Calculated properties

## B3Pd16 [C2/c, no. 15]
DFT (LDA) results
computed E_g: 0.00 eV